formula & space group & functional & shear modulus [GPa] & elastic modulus [GPa] \\
\hline
KZnP & P6$_{3}$/mmc & r2SCAN & 30 & 73 \\
Ta$_{2}$ZnAl$_{3}$ & R-3m & r2SCAN & 120 & 290 \\